When the point defect Co$_\text{i}$ in ordered Hf$_{0.5}$Zr$_{0.5}$O$_2$ [P2$_1$] (ordered phase of the alloy) is calculated with r2SCAN meta-GGA (remark: this charge state isn't settled), the cobalt Bader net charge at a total defect charge of +5 is 1.55 e, the cobalt Bader net charge at a total defect charge of +4 is 1.52 e and the cobalt Bader net charge at a total defect charge of +2 is 1.07 e.

We ran r2SCAN meta-GGA on the point defect Co$_\text{Si}$ in silicon carbodiimide nitride (Si$_2$CN$_4$) [Aea2] and found that its cobalt Bader net charge at a total defect charge of 0 is 1.54 e, its cobalt Bader net charge at a total defect charge of -1 is 1.45 e and its cobalt Bader net charge at a total defect charge of -2 is 1.22 e.

When the point defect Co$_\text{i}$ in orthorhombic PZO is calculated with r2SCAN meta-GGA (remark: this charge state isn't settled), the cobalt Bader net charge at a total defect charge of +4 is 1.25 e.